Simulation summary

Compound  Symmetry  Case  Theory  Remark  Result
ordered Hf0.5Zr0.5O2  Cmmm, no. 65  Na_Zr  DD-RSH-CAM  -  minimum Na–O interatomic distance in charge state -3 2.25 Å; distance of the Na atom from the lattice site, charge -3 0.01 Å
wurtzite ZnO  P63mc, no. 186  Na_i  HSE06  -  minimum Na–O interatomic distance in charge state +1 2.14 Å
ZrO2  P42/nmc, no. 137  Na_Zr  DD-RSH-CAM  -  minimum Na–O interatomic distance in charge state -3 2.29 Å; distance of the Na atom from the lattice site, charge -3 0.00 Å
t-HfO2  -  Na_i  DD-RSH-CAM  this charge state isn't settled  minimum Na–O interatomic distance in charge state -1 2.12 Å
tausonite (SrTiO3)  -  Na_i  r2SCAN  -  minimum Na–O interatomic distance in charge state +1 2.07 Å
rhombohedral LaAlO3  R-3c, no. 167  Na_i  r2SCAN  this charge state isn't settled  minimum Na–O interatomic distance in charge state 0 2.03 Å
ZnInGaO4  R3m, no. 160  Na_Zn  DD-RSH-CAM  -  minimum Na–O interatomic distance in charge state +1 2.06 Å; distance of the Na atom from the lattice site, charge +1 0.44 Å; minimum Na–O interatomic distance in charge state 0 2.15 Å; distance of the Na atom from the lattice site, charge 0 0.08 Å; minimum Na–O interatomic distance in charge state -1 2.17 Å; distance of the Na atom from the lattice site, charge -1 0.04 Å
HfSiO4  I41/amd  interstitial Na  DD-RSH-CAM  this charge state isn't settled  minimum Na–O interatomic distance in charge state -1 1.98 Å
cuprite Cu2O  -  Na_Cu  DD-RSH-CAM  -  minimum Na–O interatomic distance in charge state 0 2.09 Å; distance of the Na atom from the lattice site, charge 0 0.01 Å
YAG (Y3Al5O12)  Ia-3d, no. 230  Na_i  r2SCAN  -  minimum Na–O interatomic distance in charge state +1 1.99 Å
α-quartz SiO2  P3221, no. 154  Na_i  DD-RSH-CAM  -  minimum Na–O interatomic distance in charge state +1 2.16 Å; minimum Na–O interatomic distance in charge state 0 2.13 Å
α-Al2O3  -  Na_Al  r2SCAN  -  minimum Na–O interatomic distance in charge state -1 2.03 Å; distance of the Na atom from the lattice site, charge -1 0.17 Å; minimum Na–O interatomic distance in charge state -2 2.03 Å; distance of the Na atom from the lattice site, charge -2 0.13 Å
α-TeO2  P41212  interstitial Na  HSE06  this charge state isn't settled  minimum Na–O interatomic distance in charge state -1 2.16 Å
tetragonal BaTiO3  P4mm  Na on Ti's site  HSE06  the perfect host is probably unstable at 0 K  minimum Na–O interatomic distance in charge state +1 2.07 Å; distance of the Na atom from the lattice site, charge +1 0.44 Å; minimum Na–O interatomic distance in charge state 0 2.06 Å; distance of the Na atom from the lattice site, charge 0 0.45 Å; minimum Na–O interatomic distance in charge state -3 2.19 Å; distance of the Na atom from the lattice site, charge -3 0.11 Å
α-Ga2O3  R-3c, no. 167  Na_Ga  DD-RSH-CAM  -  minimum Na–O interatomic distance in charge state +1 2.06 Å; distance of the Na atom from the lattice site, charge +1 0.32 Å; minimum Na–O interatomic distance in charge state 0 2.02 Å; distance of the Na atom from the lattice site, charge 0 0.26 Å; minimum Na–O interatomic distance in charge state -1 2.10 Å; distance of the Na atom from the lattice site, charge -1 0.09 Å
rutile SnO2  P42/mnm  interstitial Na  HSE06  -  minimum Na–O interatomic distance in charge state +1 2.02 Å
α-quartz GeO2  P3121  Na on Ge's site  HSE06  this charge state isn't settled  minimum Na–O interatomic distance in charge state +3 2.19 Å; distance of the Na atom from the lattice site, charge +3 2.14 Å; minimum Na–O interatomic distance in charge state +2 2.15 Å; distance of the Na atom from the lattice site, charge +2 1.96 Å; minimum Na–O interatomic distance in charge state -1 2.33 Å; distance of the Na atom from the lattice site, charge -1 1.27 Å